Calculated properties

crystal & space group & functional & remark & energy of mixing from Ba4Au2O and Sr4Au2O in the I4/mmm structure [meV/atom] \\
\hline
Au$_{2}$SrBa$_{3}$O & Immm, orthorhombic & TM & doubtful: it includes the strain energy of another functional's geometry & -15.21 \\